| formula | system | theory | remark | ΔE relative to the polar Pca2_1 phase [meV per formula unit] |
|---|---|---|---|---|
| (V, N)-codoped ZrO2 in the antipolar Pbca structure (3.12% cation and 1.56% anion substitution, respectively) | fully relaxed Zr31VO63N supercell, one special quasi-random structure | r²SCAN+rVV10 | not checked against measurements | -8.2 |
| monoclinic (P21/c) HfO2 with La on 12.5% of the cation sites and compensating vacancies on 3.12% of the O sites, with the dopants filling adjacent cation planes in turn, normal to the polar phase's b axis | stress-free, Hf28La4O62 cell | r2SCAN | not checked against measurements | -29.9 |
| tetragonal P42/nmc Hf0.5Zr0.5O2 with Y substituting 3.12% of the cation sites and H substituting 1.56% of the anion sites | fully relaxed Zr16Hf15YO63H supercell, one special quasi-random structure | r2SCAN | the same calculation in r2SCAN+rVV10 missed its lab check | 51.5 |
| monoclinic (P21/c) Hf0.75Zr0.25O2 with Al on 12.5% of the cation sites and compensating vacancies on 3.12% of the O sites | stress-free, one quasi-random Hf21Zr7Al4O62 cell | r²SCAN+rVV10 | not checked against measurements | -48.1 |
| Pbcn-HfO2 containing 3.12 at.% La (cation basis) and 1.56 at.% H (anion basis) | fully relaxed Hf31LaO63H supercell, one special quasi-random structure | r²SCAN+rVV10 | not checked against measurements | 67.1 |
| antipolar Pbca phase of HfO2 with Si and Ti substituted on 3.12% and 3.12% of the cation sites, respectively | fully relaxed Hf30SiTiO64 supercell, one special quasi-random structure | PBEsol | not checked against measurements | -3.3 |
| non-polar orthorhombic (Pbcn) Hf0.5Zr0.5O2 with La on 3.12% of the cation sites and F on 1.56% of the anion sites | stress-free, one quasi-random Zr16Hf15LaO63F cell | r2SCAN | not checked against measurements | 41.6 |
| tetragonal polymorph of ZrO2 (P42/nmc) with 6.25% of its cation sites taken by Sc and 3.12% by W | fully relaxed Zr29Sc2WO64 supercell, one special quasi-random structure | HSE06 on r²SCAN+rVV10 geometries | the same calculation in r2SCAN+rVV10 missed its lab check | 26.3 |
| tetragonal polymorph of ZrO2 (P42/nmc) with 3.12% of its cation sites taken by Y and 3.12% by V | fully relaxed Zr30YVO64 supercell, one special quasi-random structure | PBEsol | the same calculation in r2SCAN+rVV10 missed its lab check | -4.3 |
| lanthanum and vanadium co-doped HfO2, monoclinic P21/c polymorph, 6.25% and 6.25% of cation sites respectively | fully relaxed Hf28La2V2O64 supercell, one special quasi-random structure | r²SCAN+rVV10 | not checked against measurements | -25.0 |
| silicon and tin co-doped HfO2, monoclinic P21/c polymorph, 6.25% and 6.25% of cation sites respectively | fully relaxed Hf28Si2Sn2O64 supercell, one special quasi-random structure | PBEsol | not checked against measurements; the polar phase is strongly distorted | -44.7 |
| Sr/Mo co-doped orthorhombic Pbcn HfO2 with 6.25% Sr and 6.25% Mo on the cation sites | fully relaxed Hf28Sr2Mo2O64 supercell, one special quasi-random structure | HSE06 on r²SCAN+rVV10 geometries | not checked against measurements | -18.2 |
| antipolar o-phase (Pbca) of Hf0.5Zr0.5O2 in which C replaces 3.12% of the host anions and charge-balancing vacancies take up 3.12% of the O sublattice | fully relaxed Hf16Zr16C2O60 supercell, one special quasi-random structure | r2SCAN | not checked against measurements | -5.1 |
| scandium and phosphorus co-doped Hf0.5Zr0.5O2, monoclinic P21/c polymorph, 6.25% and 6.25% of cation sites respectively | fully relaxed Hf14Zr14Sc2P2O64 supercell, one special quasi-random structure | r²SCAN+rVV10 | not checked against measurements | -46.8 |
| non-polar orthorhombic (Pbcn) Hf0.5Zr0.5O2 with S on 1.56% of the anion sites | stress-free, one quasi-random Hf16Zr16O63S cell | HSE06 on r²SCAN+rVV10 geometries | not checked against measurements | 2.6 |
| tetragonal (P42/nmc) Hf0.25Zr0.75O2 with Sc on 12.5% of the cation sites and compensating vacancies on 3.12% of the O sites | stress-free, one quasi-random Zr21Hf7Sc4O62 cell | LDA | the same calculation in r2SCAN+rVV10 missed its lab check | -20.1 |
| tetragonal ZrO2 (P42/nmc) doped with carbon on 3.12% of the anion sites, charge-balanced by oxygen vacancies on 3.12% of the O sites | no applied stress or strain, modeled with a Zr32C2O60 cell | LDA | the same calculation in r2SCAN+rVV10 missed its lab check | -26.8 |
| antipolar Pbca phase of ZrO2 with Ba and Nb substituted on 3.12% and 6.25% of the cation sites, respectively | fully relaxed Zr29Nb2BaO64 supercell, one special quasi-random structure | r2SCAN | not checked against measurements | -10.8 |
| antipolar orthorhombic (Pbca) HfO2 with N on 1.56% of the anion sites and F on 1.56% of the anion sites | no applied stress or strain, modeled with a Hf32O62NF cell | LDA | not checked against measurements | -16.8 |
| Y-doped tetragonal HfO2 (P42/nmc, 12.5% cation substitution, 3.12% of O sites vacant for charge compensation) with dopants sequentially filling adjacent cation planes perpendicular to the b axis of the polar phase | no applied stress or strain, modeled with a Hf28Y4O62 cell | HSE06 on r²SCAN+rVV10 geometries | the same calculation in r2SCAN+rVV10 missed its lab check; the tetragonal cell is distorted, and is tetragonal only on average | -3.4 |
| magnesium and tantalum co-doped Hf0.5Zr0.5O2, monoclinic P21/c polymorph, 6.25% and 12.5% of cation sites respectively | fully relaxed Hf13Zr13Ta4Mg2O64 supercell, one special quasi-random structure | r²SCAN+rVV10 | not checked against measurements | -51.6 |
| antipolar orthorhombic (Pbca) ZrO2 with S on 6.25% of the anion sites | no applied stress or strain, modeled with a Zr32O60S4 cell | r2SCAN | not checked against measurements | -25.9 |
| tetragonal polymorph of HfO2 (P42/nmc) with 6.25% of its cation sites taken by Al and 6.25% by V | fully relaxed Hf28Al2V2O64 supercell, one special quasi-random structure | r²SCAN+rVV10 | this method missed its lab check; the tetragonal cell is distorted, and is tetragonal only on average | -15.4 |
| Pbca-phase ZrO2:Mg (Mg on 3.12% of cation sites) with compensating vacancies on 1.56% and further uncompensated vacancies on 1.56% of O sites | fully relaxed Zr31MgO62 supercell, one special quasi-random structure | r²SCAN+rVV10 | not checked against measurements | -9.6 |